DFT results

At the RPBE on r2SCAN geometries level, W impurity in VN in No. 187 (element-rich limits at μi = μi(pure element) or where a vacancy formation energy reaches zero, other compounds neglected) (remark: the same calculation in r2SCAN missed its lab check) shows an equilibrium activation energy for diffusion by the V vacancy mechanism, relative to its most stable site (V-rich limit) of 6.93 eV and an equilibrium Ea for V-vacancy-assisted diffusion from the ground-state site, N-rich of 4.98 eV.